Relaxed structures from a DFT study of interstitial O near the interface of amorphous HfO2 on amorphous In2O3

They can include metastable forms and reference structures, such as a clean host or a free molecule. Learned potentials proposed many of the starting structures, and made any amorphous part.

A periodic cell (Hf40In52O159, charge -1, net moment 1 μB), relaxed in r2SCAN:
251
Lattice="11 0 0 0 11 0 0 0 26.2338" pbc="T T T"
O 7.727 4.08 0.186
O 9.535 7.206 0.242
Hf 7.652 8.293 0.175
O 0.061 4.621 0.403
Hf 5.895 5.393 0.371
In 1.959 5.638 0.477
O 4.055 6.316 0.483
O 5.533 9.377 0.534
O 1.002 0.888 0.585
In 9.818 0.259 0.749
O 7.693 1.103 0.839
O 2.725 3.646 1.027
O 2.607 9.71 1.081
In 0.744 2.943 1.432
In 3.952 8.169 1.352
In 5.691 0.334 1.454
O 3.76 1.268 1.619
O 6.773 7.054 1.605
O 8.666 9.454 1.649
In 10.804 8.282 1.797
O 9.881 2.072 1.95
O 1.72 7.253 2.003
In 7.85 2.935 2.065
O 5.599 4.597 2.191
In 2.077 0.191 2.446
O 6.05 2.018 2.712
In 4.179 3.083 2.723
O 0.987 4.787 2.935
O 0.203 10.149 3.011
O 1.336 1.98 3.323
O 8.196 4.695 3.26
In 7.523 9.246 3.327
O 4.336 7.464 3.379
O 5.653 10.231 3.367
In 6.383 6.056 3.475
In 10.131 5.375 3.638
O 10.126 7.492 3.706
In 2.378 6.415 3.789
In 10.253 1.513 3.977
O 8.22 2.005 4.123
O 3.481 4.532 4.196
O 7.199 7.646 4.495
O 2.681 10.567 4.499
In 6.33 0.972 4.621
O 4.3 2.034 4.695
In 1.565 3.623 4.686
In 4.269 9.07 4.812
O 10.414 3.478 4.858
In 0.782 9.568 4.974
O 7.938 10.449 4.971
O 2.264 8.047 5.229
In 8.183 3.716 5.384
O 6.337 5.105 5.441
O 1.273 5.613 5.586
In 8.963 7.58 5.647
O 10.747 0.477 5.691
O 9.21 5.559 5.699
In 4.766 3.746 5.851
In 3.186 0.879 6.151
O 6.662 2.476 6.234
O 5.109 10.748 6.217
O 1.832 2.574 6.462
O 10.396 8.908 6.465
O 4.619 7.96 6.621
In 9.022 10.578 6.682
In 10.738 4.919 6.986
In 2.604 6.751 6.975
In 5.995 6.379 7.186
O 7.585 7.93 7.2
O 4.147 5.232 7.271
O 4.198 2.357 7.508
O 9.679 3.105 7.509
In 0.328 1.616 7.555
O 1.893 10.917 7.645
In 6.004 1.4 7.885
In 5.734 9.366 7.875
O 1.533 5.014 8.145
O 7.419 10.804 8.094
O 10.068 6.441 8.298
O 10.139 0.114 8.413
In 2.953 3.634 8.567
O 7.277 5.169 8.612
O 1.693 7.71 8.563
In 0.406 9.312 8.577
O 4.716 10.97 9.044
In 8.278 7.182 9.078
O 5.922 7.669 9.104
O 1.5 2.181 9.392
In 8.719 3.528 9.365
In 2.674 0.372 9.63
O 6.631 2.389 9.627
In 0.676 6.088 9.689
O 9.585 8.866 9.684
In 8.629 10.817 9.999
O 10.423 4.427 10.115
O 4.044 4.199 10.2
In 6.035 4.478 10.183
O 1.364 9.991 10.451
O 9.339 1.818 10.644
In 5.583 0.828 10.886
O 6.679 10.007 10.863
In 0.358 2.882 11.111
O 7.925 7.32 11.172
In 5.674 8.014 11.161
O 7.822 4.263 11.322
O 3.572 7.434 11.25
O 3.604 1.15 11.371
O 0.48 7.15 11.442
O 1.695 4.701 11.577
O 5.738 5.912 11.725
In 9.704 8.272 11.796
In 2.005 8.606 11.867
In 3.664 5.425 11.971
O 9.049 10.289 12.052
In 8.293 2.59 12.444
O 6.745 1.193 12.517
In 7.667 5.881 12.731
O 0.957 1.577 12.752
O 10.236 3.67 12.91
In 0.219 5.502 12.922
In 3.028 2.271 13.064
O 4.481 3.702 13.119
O 5.841 8.66 13.195
In 7.204 10.248 13.21
O 0.217 9.039 13.281
In 10.497 10.984 13.337
O 9.506 6.792 13.39
O 3.136 9.086 13.55
O 9.275 1.556 14.025
O 7.219 3.487 14.187
O 1.632 3.891 14.239
O 3.98 6.088 14.158
O 3.657 1.024 14.608
Hf 0.131 2.645 14.62
O 6.72 6.022 14.573
O 0.786 6.413 14.728
Hf 4.53 8.096 14.718
O 8.754 9.293 14.655
Hf 5.413 4.316 14.808
In 2.256 10.44 14.83
O 6.907 0.347 15.141
O 0.509 0.541 15.148
Hf 10.451 8.018 15.114
Hf 2.44 5.496 15.519
Hf 7.947 2.201 15.62
O 9.694 3.63 15.664
O 1.215 8.82 15.696
O 6.182 8.421 15.846
O 3.611 3.858 15.938
O 3.876 9.753 16.075
Hf 4.934 0.625 16.193
O 5.908 2.596 16.259
O 9.24 6.525 16.256
O 3.35 7.177 16.332
Hf 7.159 6.827 16.44
Hf 8.098 10.069 16.468
O 9.154 0.825 16.589
O 0.898 2.442 16.62
O 5.711 5.354 16.707
O 10.059 9.345 16.866
Hf 9.406 4.734 17.296
Hf 0.096 0.766 17.418
O 1.742 5.047 17.363
Hf 2.269 8.515 17.373
O 8.049 3.22 17.478
O 6.266 10.727 17.468
O 3.671 1.166 17.63
Hf 2.581 3.117 17.66
O 7.855 8.363 17.745
O 1.536 10.418 17.849
Hf 6.247 3.972 18.001
O 0.667 7.47 18.106
O 7.662 5.602 18.228
O 4.405 3.436 18.561
O 10.616 4.438 18.798
Hf 9.916 8.595 18.778
O 8.509 10.373 18.787
O 1.499 1.659 18.965
O 10.08 1.566 19.056
Hf 6.587 9.651 19.091
O 3.155 9.027 19.187
O 5.857 7.813 19.333
Hf 2.93 0.138 19.375
Hf 1.225 5.806 19.358
O 2.135 3.877 19.639
O 3.167 6.248 19.552
O 9.094 7.139 19.869
O 4.964 10.666 19.909
O 6.156 4.431 20.067
Hf 0.246 2.914 20.16
Hf 7.165 6.351 20.193
O 10.535 9.867 20.197
Hf 8.939 0.588 20.427
Hf 4.118 3.668 20.541
Hf 4.051 7.655 20.478
O 7.217 1.785 20.612
O 0.552 7.362 20.626
O 3.689 1.69 20.78
O 7.232 10.208 20.985
O 0.298 4.865 21.199
O 1.943 10.747 21.208
O 8.436 5.079 21.286
O 9.581 2.467 21.392
O 5.489 6.591 21.439
Hf 5.617 0.759 21.525
Hf 0.872 9.063 21.678
Hf 9.93 6.475 21.813
Hf 7.472 3.448 21.907
O 7.809 7.538 21.942
O 1.093 2.434 22.014
O 3.191 4.681 21.993
O 2.809 8.065 22.006
O 5.381 2.856 22.153
O 9.357 0.079 22.366
O 10.047 8.464 22.539
Hf 2.508 1.042 22.839
Hf 8.068 9.487 22.778
O 4.27 10.922 22.768
Hf 1.334 4.4 23.042
O 6.484 4.782 23.23
O 0.704 6.431 23.19
O 6.764 0.354 23.31
Hf 10.253 1.758 23.329
Hf 6.452 6.812 23.334
O 6.121 8.844 23.468
O 8.181 2.703 23.621
Hf 4.459 4.388 23.653
O 2.995 2.811 23.827
O 4.522 6.445 23.831
O 1.155 9.017 23.774
O 0.843 0.573 23.852
O 9.286 6.214 23.861
O 10.758 3.623 24.041
Hf 2.632 7.305 23.963
O 2.521 5.207 24.522
Hf 10.511 7.811 24.642
O 8.636 8.782 24.595
Hf 5.068 10.216 24.581
O 3.15 0.426 24.883
O 3.512 8.892 24.914
Hf 7.44 1.389 25.004
O 9.432 1.033 25.067
O 6.826 6.734 25.34
In 9.412 4.808 25.412
O 5.002 3.881 25.528
Hf 1.72 10.135 25.499
O 7.245 10.215 25.475
O 5.466 1.075 25.594
O 1.313 7.354 25.603
In 3.582 2.233 25.891
O 10.839 9.515 26.194

A periodic cell (Hf40In52O159, charge -2), relaxed in r2SCAN:
251
Lattice="11 0 0 0 11 0 0 0 26.2338" pbc="T T T"
O 7.665 3.862 0.167
Hf 5.86 5.278 0.344
O 9.595 7.144 0.346
Hf 7.757 8.075 0.262
O 5.803 9.356 0.375
O 10.943 4.581 0.499
In 1.909 5.596 0.506
O 4.06 6.267 0.51
O 1.049 0.82 0.573
In 9.779 0.196 0.68
O 7.699 0.956 0.787
O 2.704 3.599 0.997
O 2.723 9.668 1.101
In 4.135 8.168 1.242
In 5.736 0.289 1.405
In 0.741 2.863 1.38
O 3.782 1.225 1.616
O 6.782 6.95 1.657
O 8.672 9.404 1.659
In 10.834 8.262 1.833
O 9.898 1.965 1.934
O 1.674 7.204 2.023
In 7.882 2.815 2.059
O 5.583 4.517 2.183
In 2.121 0.135 2.447
O 6.081 1.942 2.72
In 4.188 3.007 2.716
O 1.028 4.739 2.932
O 0.243 10.105 3.048
O 8.207 4.596 3.248
O 1.363 1.929 3.3
O 4.357 7.432 3.323
In 7.523 9.16 3.324
O 5.658 10.153 3.315
In 6.385 5.953 3.483
In 10.143 5.309 3.567
O 10.086 7.428 3.703
In 2.421 6.37 3.753
In 10.3 1.423 3.95
O 8.262 1.897 4.126
O 3.513 4.476 4.194
O 7.174 7.569 4.506
O 2.711 10.51 4.506
In 6.351 0.893 4.605
O 4.32 1.968 4.689
In 1.585 3.572 4.665
O 10.437 3.41 4.82
In 4.296 9.002 4.782
In 0.824 9.512 4.997
O 7.927 10.349 4.982
O 2.299 7.985 5.219
In 8.227 3.629 5.36
O 6.364 5.025 5.442
O 1.301 5.559 5.575
In 8.971 7.51 5.622
O 10.764 0.414 5.693
O 9.229 5.489 5.672
In 4.79 3.676 5.841
In 3.212 0.818 6.144
O 6.688 2.405 6.219
O 5.135 10.685 6.205
O 1.853 2.514 6.445
O 10.415 8.838 6.463
O 4.646 7.898 6.609
In 9.04 10.509 6.672
In 10.76 4.868 6.954
In 2.628 6.683 6.954
In 6.02 6.317 7.163
O 7.608 7.868 7.193
O 4.172 5.169 7.258
In 0.345 1.554 7.535
O 4.219 2.291 7.503
O 9.698 3.046 7.478
O 1.911 10.85 7.63
In 6.027 1.331 7.869
In 5.757 9.299 7.866
O 1.552 4.949 8.125
O 7.44 10.738 8.086
O 10.082 6.377 8.288
O 10.157 0.054 8.407
O 1.713 7.646 8.541
In 2.971 3.573 8.552
O 7.297 5.11 8.586
In 0.429 9.253 8.562
O 4.732 10.904 9.03
In 8.292 7.117 9.067
O 5.949 7.607 9.11
In 8.741 3.464 9.331
O 1.519 2.115 9.372
In 2.695 0.31 9.614
O 6.646 2.329 9.61
In 0.697 6.023 9.664
O 9.601 8.815 9.677
In 8.636 10.753 10.002
O 10.455 4.347 10.079
O 4.069 4.171 10.169
In 6.058 4.429 10.159
O 1.391 9.926 10.434
O 9.351 1.743 10.625
O 6.704 9.957 10.837
In 5.598 0.766 10.874
In 0.372 2.803 11.091
O 7.955 7.246 11.168
In 5.726 7.965 11.179
O 7.856 4.204 11.266
O 3.612 7.405 11.276
O 3.62 1.112 11.35
O 0.514 7.091 11.413
O 1.733 4.628 11.533
O 5.771 5.849 11.727
In 9.732 8.218 11.761
In 3.686 5.385 11.945
In 2.025 8.562 11.877
O 9.033 10.219 12.096
In 8.306 2.536 12.409
O 6.747 1.152 12.51
O 0.966 1.531 12.744
In 7.719 5.778 12.72
O 10.239 3.618 12.866
In 0.268 5.417 12.873
In 3.029 2.227 13.054
O 4.456 3.683 13.106
O 5.842 8.669 13.204
O 0.23 8.999 13.232
In 7.212 10.235 13.275
O 9.557 6.739 13.355
In 10.495 10.942 13.361
O 3.107 9.058 13.588
O 9.267 1.529 14.017
O 7.229 3.537 14.094
O 1.605 3.877 14.236
O 4.036 6.077 14.172
O 6.807 6.053 14.549
O 3.664 0.984 14.589
Hf 0.118 2.615 14.637
O 0.885 6.431 14.591
Hf 4.529 8.091 14.746
Hf 5.418 4.359 14.763
O 8.84 9.262 14.81
In 2.235 10.424 14.87
Hf 10.489 7.913 15.011
O 0.498 0.524 15.146
O 6.933 0.339 15.154
Hf 2.454 5.501 15.52
Hf 7.926 2.246 15.579
O 9.678 3.664 15.603
O 1.115 8.817 15.755
O 3.601 3.875 15.92
O 6.151 8.427 15.879
O 3.856 9.755 16.1
Hf 4.929 0.638 16.2
O 5.885 2.623 16.155
O 9.352 6.554 16.208
O 3.308 7.206 16.323
Hf 7.239 6.892 16.398
O 9.111 0.963 16.636
O 0.843 2.432 16.626
O 5.711 5.44 16.629
Hf 8.145 10.149 16.579
O 10.151 9.763 17.178
Hf 9.413 4.754 17.265
O 1.694 5.088 17.337
O 8.004 3.296 17.408
Hf 2.281 8.571 17.412
Hf 0.036 0.729 17.512
O 6.277 10.754 17.489
O 3.631 1.209 17.57
Hf 2.529 3.111 17.638
O 7.979 8.408 17.72
Hf 6.197 4.058 17.923
O 1.626 10.465 17.867
O 7.721 5.686 18.138
O 0.678 7.538 18.176
O 4.364 3.428 18.503
O 10.57 4.48 18.81
Hf 9.948 8.683 18.89
O 1.464 1.679 18.988
O 8.419 10.421 18.998
O 10.041 1.568 19.153
O 3.234 9.023 19.22
Hf 6.508 9.84 19.251
Hf 2.926 0.212 19.408
Hf 1.147 5.841 19.378
O 5.888 7.981 19.489
O 2.032 3.929 19.593
O 3.189 6.165 19.645
O 5.948 4.83 19.75
O 4.943 10.955 19.839
O 9.133 7.151 19.905
Hf 0.203 2.937 20.197
Hf 7.182 6.432 20.169
O 10.585 9.904 20.303
Hf 4.023 4.114 20.386
O 7.205 2.038 20.484
Hf 8.8 0.723 20.565
Hf 4.054 7.65 20.554
O 0.569 7.386 20.695
O 3.578 1.868 20.826
O 0.214 4.892 21.219
O 7.09 10.465 21.207
O 2.029 10.716 21.236
O 8.314 5.137 21.317
Hf 5.499 1.224 21.431
O 9.552 2.523 21.511
O 5.485 6.554 21.49
O 5.282 3.377 21.799
Hf 0.879 9.077 21.758
Hf 9.874 6.516 21.86
O 1.085 2.447 22.006
O 3.081 4.851 22.023
O 7.814 7.597 21.986
O 2.836 8.09 22.06
Hf 7.511 3.454 22.159
O 9.284 0.151 22.469
O 10.047 8.492 22.642
O 4.465 0.111 22.758
Hf 2.555 1.078 22.791
Hf 1.336 4.456 23.047
Hf 8.045 9.55 22.965
O 6.601 1.824 23.098
O 0.695 6.455 23.224
Hf 10.341 1.776 23.393
O 6.513 4.775 23.417
Hf 6.474 6.821 23.362
O 6.032 8.804 23.455
Hf 4.457 4.42 23.575
O 0.887 0.53 23.812
O 3.083 2.812 23.765
O 1.184 8.986 23.843
O 8.562 3.12 23.873
O 9.309 6.151 23.903
O 4.532 6.45 23.865
Hf 2.647 7.288 24.02
O 0.05 3.515 24.221
O 7.15 10.756 24.375
O 2.515 5.205 24.561
Hf 5.087 10.263 24.555
Hf 10.509 7.763 24.695
O 8.612 8.705 24.746
O 3.171 0.398 24.836
Hf 7.423 1.667 24.994
O 3.549 8.868 24.986
O 9.44 1.155 25.104
In 9.408 4.564 25.309
O 6.83 6.64 25.386
O 4.961 3.862 25.481
Hf 1.763 10.115 25.522
O 5.458 1.117 25.641
O 1.319 7.317 25.647
In 3.598 2.217 25.854
O 10.872 9.485 26.221

A periodic cell (Hf40In52O159, charge -1, net moment 1 μB), relaxed in r2SCAN:
251
Lattice="11 0 0 0 11 0 0 0 26.2338" pbc="T T T"
O 7.691 3.76 0.123
O 9.585 7.164 0.315
Hf 7.748 8.09 0.255
O 5.825 9.383 0.33
Hf 5.807 5.325 0.353
O 10.942 4.587 0.48
In 1.885 5.618 0.511
O 4.047 6.303 0.501
O 1.058 0.826 0.573
In 9.797 0.206 0.674
O 7.706 0.935 0.785
O 2.707 3.624 0.99
O 2.755 9.682 1.094
In 4.17 8.191 1.288
In 5.729 0.296 1.416
In 0.744 2.881 1.394
O 3.78 1.243 1.619
O 6.732 6.991 1.652
O 8.68 9.393 1.66
O 9.9 1.967 1.933
In 10.814 8.275 1.851
O 1.657 7.216 2.021
In 7.897 2.825 2.098
O 5.598 4.529 2.174
In 2.124 0.14 2.452
O 6.088 1.951 2.714
In 4.191 3.02 2.723
O 1.029 4.743 2.92
O 0.245 10.114 3.048
O 8.221 4.619 3.231
O 1.368 1.937 3.297
O 4.343 7.448 3.33
In 7.532 9.168 3.334
O 5.66 10.15 3.293
In 6.425 5.945 3.49
In 10.156 5.315 3.598
O 10.079 7.434 3.709
In 2.411 6.383 3.758
In 10.305 1.426 3.951
O 8.264 1.915 4.133
O 3.516 4.487 4.189
O 7.182 7.572 4.507
O 2.709 10.519 4.503
In 6.347 0.899 4.61
O 4.325 1.974 4.686
In 1.589 3.58 4.669
O 10.443 3.412 4.809
In 4.289 9.01 4.799
In 0.823 9.526 5.009
O 7.922 10.368 4.979
O 2.293 7.994 5.227
In 8.249 3.617 5.412
O 6.38 5.018 5.445
O 1.293 5.566 5.569
In 8.972 7.511 5.639
O 10.758 0.418 5.693
O 9.237 5.489 5.679
In 4.796 3.68 5.844
In 3.21 0.824 6.146
O 6.687 2.396 6.226
O 5.127 10.676 6.191
O 1.848 2.518 6.445
O 10.409 8.847 6.466
O 4.643 7.895 6.614
In 9.032 10.514 6.676
In 10.763 4.881 6.977
In 2.63 6.69 6.962
In 6.019 6.316 7.169
O 7.603 7.869 7.197
O 4.174 5.169 7.255
In 0.341 1.557 7.535
O 4.217 2.293 7.498
O 9.672 3.054 7.452
O 1.905 10.851 7.623
In 6.022 1.334 7.879
In 5.751 9.298 7.872
O 1.561 4.961 8.124
O 7.431 10.738 8.086
O 10.088 6.398 8.294
O 10.15 0.061 8.407
O 1.714 7.652 8.55
In 2.971 3.574 8.553
O 7.296 5.111 8.587
In 0.418 9.25 8.568
O 4.727 10.907 9.026
In 8.289 7.119 9.074
O 5.946 7.606 9.113
In 8.729 3.458 9.328
O 1.517 2.117 9.367
In 2.687 0.308 9.611
O 6.644 2.332 9.616
In 0.705 6.025 9.676
O 9.591 8.821 9.681
O 10.458 4.335 10.039
In 8.63 10.757 10.003
O 4.067 4.166 10.173
In 6.056 4.435 10.165
O 1.378 9.932 10.437
O 9.346 1.746 10.627
O 6.696 9.959 10.843
In 5.591 0.767 10.877
In 0.367 2.811 11.085
O 7.948 7.25 11.174
In 5.717 7.965 11.18
O 3.613 1.106 11.349
O 7.857 4.211 11.269
O 3.604 7.405 11.277
O 0.501 7.097 11.42
O 1.718 4.646 11.522
O 5.764 5.851 11.734
In 9.723 8.224 11.768
In 3.679 5.384 11.944
In 2.018 8.564 11.874
O 9.028 10.226 12.096
In 8.299 2.54 12.409
O 6.74 1.157 12.514
O 0.964 1.539 12.742
In 7.711 5.785 12.726
O 10.236 3.624 12.861
In 0.261 5.426 12.882
In 3.032 2.221 13.05
O 4.453 3.682 13.109
O 5.838 8.665 13.207
O 0.221 9.005 13.24
In 7.206 10.236 13.267
In 10.5 10.954 13.341
O 9.548 6.745 13.367
O 3.103 9.056 13.586
O 9.266 1.535 14.017
O 7.223 3.535 14.103
O 1.602 3.883 14.23
O 4.026 6.072 14.173
O 3.658 0.986 14.596
Hf 0.116 2.62 14.63
O 6.793 6.051 14.559
O 0.866 6.425 14.614
Hf 4.525 8.089 14.739
Hf 5.411 4.353 14.768
O 8.815 9.254 14.804
In 2.231 10.422 14.864
Hf 10.476 7.922 15.018
O 0.492 0.524 15.143
O 6.925 0.343 15.156
Hf 2.449 5.496 15.516
Hf 7.925 2.247 15.58
O 9.681 3.668 15.61
O 1.117 8.814 15.747
O 3.594 3.864 15.918
O 6.143 8.425 15.884
O 3.852 9.752 16.099
Hf 4.93 0.632 16.195
O 5.887 2.622 16.173
O 9.333 6.561 16.229
O 3.31 7.197 16.323
Hf 7.218 6.886 16.405
O 9.108 0.951 16.633
O 0.846 2.427 16.622
O 5.704 5.433 16.645
Hf 8.139 10.143 16.562
O 10.143 9.73 17.152
Hf 9.412 4.755 17.269
O 1.701 5.077 17.344
O 8.009 3.293 17.416
Hf 2.273 8.555 17.395
Hf 0.036 0.719 17.487
O 6.272 10.742 17.489
O 3.645 1.202 17.588
Hf 2.532 3.104 17.63
O 7.951 8.412 17.741
O 1.623 10.456 17.849
Hf 6.204 4.051 17.934
O 7.702 5.678 18.16
O 0.672 7.52 18.167
O 4.364 3.446 18.496
O 10.577 4.469 18.811
Hf 9.943 8.659 18.869
O 1.462 1.661 18.981
O 8.426 10.416 18.984
O 10.044 1.561 19.139
O 3.204 9.004 19.22
Hf 6.528 9.789 19.216
Hf 2.92 0.188 19.381
Hf 1.169 5.825 19.367
O 5.88 7.931 19.456
O 2.045 3.903 19.601
O 3.199 6.136 19.64
O 5.999 4.728 19.832
O 4.942 10.886 19.838
O 9.128 7.134 19.911
Hf 0.21 2.926 20.183
Hf 7.177 6.408 20.17
O 10.583 9.884 20.282
Hf 4.039 4.006 20.412
Hf 8.825 0.704 20.543
O 7.205 1.992 20.519
Hf 4.048 7.628 20.532
O 0.573 7.375 20.687
O 3.611 1.848 20.787
O 0.231 4.884 21.218
O 7.099 10.422 21.193
O 2.02 10.725 21.235
O 8.339 5.113 21.333
Hf 5.502 1.126 21.414
O 9.554 2.517 21.495
O 5.495 6.569 21.497
Hf 0.89 9.073 21.737
O 5.304 3.259 21.88
Hf 9.898 6.503 21.851
O 1.093 2.441 22.002
O 3.116 4.826 22.015
O 7.815 7.589 21.978
Hf 7.509 3.458 22.111
O 2.838 8.078 22.051
O 9.323 0.136 22.443
O 10.048 8.49 22.634
O 4.436 0.068 22.749
Hf 2.535 1.073 22.802
Hf 8.096 9.516 22.898
Hf 1.348 4.452 23.037
O 6.59 1.702 23.173
O 0.694 6.453 23.221
Hf 10.325 1.783 23.385
O 6.505 4.769 23.385
Hf 6.476 6.818 23.365
O 6.106 8.82 23.54
Hf 4.453 4.42 23.592
O 0.877 0.553 23.836
O 3.072 2.813 23.775
O 8.534 3.145 23.832
O 1.183 9.005 23.828
O 9.293 6.201 23.905
O 4.544 6.457 23.883
Hf 2.647 7.297 24.011
O 0.024 3.542 24.184
O 7.168 10.923 24.215
O 2.523 5.215 24.554
Hf 5.063 10.28 24.564
Hf 10.507 7.801 24.696
O 3.172 0.409 24.838
O 8.605 8.846 24.767
O 3.551 8.89 24.957
O 9.425 1.226 25.124
Hf 7.441 1.83 25.121
In 9.42 4.597 25.285
O 6.875 6.608 25.387
O 4.984 3.857 25.489
Hf 1.768 10.118 25.528
O 1.316 7.339 25.632
O 5.469 1.115 25.651
In 3.591 2.222 25.867
O 10.88 9.494 26.223

A periodic cell (Hf40In52O159), relaxed in r2SCAN:
251
Lattice="11 0 0 0 11 0 0 0 26.2338" pbc="T T T"
O 7.746 3.73 0.12
Hf 7.739 8.103 0.236
O 9.569 7.18 0.295
O 5.812 9.401 0.308
O 10.95 4.579 0.445
Hf 5.76 5.379 0.369
In 1.86 5.63 0.531
O 4.018 6.333 0.496
O 1.048 0.835 0.569
In 9.804 0.218 0.671
O 7.707 0.933 0.788
O 2.716 3.64 0.984
O 2.76 9.703 1.083
In 4.154 8.207 1.335
In 5.723 0.301 1.427
In 0.745 2.895 1.403
O 3.783 1.256 1.613
O 6.691 7.019 1.633
O 8.669 9.391 1.65
O 9.895 1.974 1.933
In 10.803 8.289 1.863
O 1.662 7.245 2.023
In 7.91 2.85 2.147
O 5.606 4.545 2.17
In 2.12 0.151 2.455
O 6.092 1.964 2.705
In 4.192 3.035 2.729
O 1.03 4.764 2.902
O 0.236 10.134 3.047
O 8.233 4.659 3.214
O 1.373 1.954 3.291
O 4.332 7.464 3.348
In 7.537 9.19 3.34
O 5.657 10.157 3.283
In 6.452 5.951 3.495
In 10.165 5.329 3.626
O 10.087 7.449 3.717
In 2.399 6.402 3.773
In 10.305 1.437 3.953
O 8.262 1.946 4.15
O 3.513 4.501 4.188
O 7.197 7.585 4.499
O 2.702 10.536 4.499
In 6.341 0.917 4.619
O 4.329 1.989 4.683
In 1.587 3.597 4.672
O 10.445 3.424 4.79
In 4.279 9.027 4.818
In 0.817 9.546 5.018
O 7.919 10.398 4.976
O 2.285 8.013 5.239
In 8.271 3.617 5.473
O 6.394 5.027 5.451
O 1.286 5.579 5.571
O 10.752 0.434 5.695
O 9.249 5.5 5.692
In 8.974 7.521 5.653
In 4.799 3.697 5.847
In 3.205 0.842 6.149
O 6.683 2.403 6.237
O 5.117 10.683 6.183
O 1.841 2.534 6.445
O 10.401 8.867 6.469
O 4.639 7.905 6.622
In 9.023 10.53 6.682
In 10.768 4.912 7.013
In 2.632 6.711 6.978
In 6.02 6.327 7.18
O 7.6 7.882 7.2
O 4.176 5.182 7.258
O 9.65 3.08 7.435
In 0.339 1.572 7.54
O 4.212 2.309 7.495
O 1.899 10.868 7.623
In 6.015 1.351 7.893
In 5.744 9.313 7.878
O 1.572 4.993 8.135
O 7.423 10.753 8.09
O 10.098 6.439 8.309
O 10.144 0.082 8.408
In 2.973 3.59 8.559
O 7.296 5.126 8.599
O 1.717 7.676 8.565
In 0.405 9.26 8.581
O 4.723 10.924 9.028
In 8.289 7.142 9.087
O 5.944 7.621 9.116
In 8.716 3.469 9.336
O 1.515 2.137 9.37
In 2.679 0.322 9.613
O 6.641 2.353 9.624
In 0.715 6.046 9.703
O 9.584 8.842 9.693
O 10.461 4.343 9.999
In 8.629 10.778 10.006
O 4.061 4.172 10.188
In 6.051 4.455 10.18
O 1.365 9.956 10.449
O 9.343 1.771 10.634
In 5.589 0.784 10.883
O 6.69 9.975 10.858
In 0.364 2.848 11.089
O 7.939 7.275 11.184
In 5.701 7.979 11.178
O 7.854 4.237 11.289
O 3.59 7.415 11.272
O 3.61 1.11 11.353
O 0.485 7.124 11.442
O 1.694 4.69 11.532
O 5.754 5.87 11.741
In 9.71 8.245 11.795
In 2.011 8.582 11.877
In 3.67 5.398 11.955
O 9.036 10.256 12.085
In 8.294 2.561 12.421
O 6.739 1.173 12.518
O 0.969 1.568 12.745
In 7.697 5.822 12.738
O 10.237 3.649 12.867
In 0.243 5.467 12.922
In 3.042 2.226 13.047
O 4.455 3.69 13.117
O 5.839 8.662 13.208
In 7.204 10.241 13.244
O 0.214 9.027 13.273
In 10.512 10.984 13.318
O 9.529 6.771 13.397
O 3.116 9.067 13.578
O 9.272 1.55 14.023
O 7.217 3.522 14.137
O 1.599 3.909 14.236
O 4.006 6.076 14.172
O 3.662 1.001 14.606
Hf 0.12 2.638 14.625
O 6.758 6.044 14.572
O 0.822 6.435 14.687
Hf 4.53 8.09 14.729
O 8.768 9.259 14.749
Hf 5.405 4.342 14.787
In 2.243 10.432 14.852
O 0.496 0.532 15.142
Hf 10.461 7.985 15.081
O 6.91 0.351 15.152
Hf 2.442 5.499 15.518
Hf 7.931 2.237 15.594
O 9.687 3.667 15.628
O 1.168 8.821 15.729
O 3.593 3.857 15.925
O 6.156 8.43 15.879
O 3.861 9.754 16.098
Hf 4.937 0.626 16.195
O 5.897 2.617 16.217
O 9.294 6.568 16.263
O 3.333 7.184 16.333
Hf 7.187 6.866 16.422
Hf 8.113 10.112 16.517
O 9.112 0.9 16.624
O 0.855 2.424 16.626
O 5.705 5.403 16.678
O 10.114 9.586 17.026
Hf 9.415 4.756 17.28
Hf 0.045 0.716 17.442
O 8.031 3.274 17.439
O 1.72 5.061 17.358
Hf 2.276 8.533 17.379
O 6.276 10.733 17.488
O 3.654 1.189 17.606
Hf 2.551 3.1 17.631
O 7.9 8.404 17.761
O 1.587 10.435 17.842
Hf 6.229 4.025 17.967
O 0.671 7.493 18.143
O 7.683 5.655 18.2
O 4.382 3.454 18.512
O 10.595 4.452 18.81
Hf 9.936 8.631 18.829
O 8.466 10.393 18.933
O 1.467 1.645 18.971
O 10.055 1.551 19.111
O 3.163 8.997 19.219
Hf 6.566 9.719 19.163
Hf 2.908 0.157 19.352
Hf 1.204 5.805 19.354
O 5.864 7.873 19.406
O 2.082 3.875 19.617
O 3.204 6.137 19.627
O 4.941 10.789 19.823
O 9.114 7.143 19.911
O 6.077 4.594 19.955
Hf 0.229 2.909 20.165
Hf 7.169 6.388 20.18
O 10.58 9.862 20.253
Hf 8.87 0.657 20.505
O 7.215 1.914 20.547
Hf 4.077 3.862 20.458
Hf 4.04 7.624 20.507
O 3.649 1.791 20.748
O 0.575 7.358 20.668
O 7.123 10.343 21.149
O 0.264 4.864 21.213
O 2.01 10.724 21.236
O 8.401 5.09 21.302
Hf 5.514 0.983 21.377
O 9.565 2.491 21.469
O 5.496 6.602 21.492
Hf 0.899 9.06 21.714
Hf 9.935 6.478 21.831
O 1.111 2.423 21.997
O 5.35 3.061 22.001
Hf 7.523 3.475 22.01
O 3.17 4.771 22.006
O 7.815 7.557 21.978
O 2.833 8.063 22.046
O 9.344 0.102 22.418
O 10.054 8.469 22.613
O 4.419 0.024 22.753
Hf 2.524 1.052 22.814
Hf 8.134 9.46 22.843
Hf 1.367 4.423 23.026
O 6.686 1.337 23.24
O 0.715 6.434 23.202
O 6.494 4.781 23.29
Hf 10.294 1.766 23.369
Hf 6.455 6.819 23.367
Hf 4.462 4.399 23.611
O 6.164 8.84 23.607
O 3.061 2.801 23.791
O 8.451 3.121 23.775
O 1.169 9.007 23.816
O 7.072 0.101 23.943
O 0.862 0.561 23.854
O 9.304 6.216 23.895
O 4.542 6.448 23.898
Hf 2.627 7.279 24
O 10.972 3.55 24.127
O 2.531 5.198 24.546
Hf 5.016 10.248 24.594
Hf 10.498 7.816 24.692
O 3.167 0.408 24.847
O 8.603 8.933 24.762
O 3.525 8.885 24.941
O 9.377 1.232 25.112
Hf 7.435 1.928 25.226
In 9.428 4.614 25.255
O 6.899 6.579 25.378
O 5.047 3.836 25.49
Hf 1.75 10.119 25.528
O 5.489 1.099 25.634
O 1.297 7.332 25.62
In 3.591 2.224 25.876
O 10.877 9.498 26.227
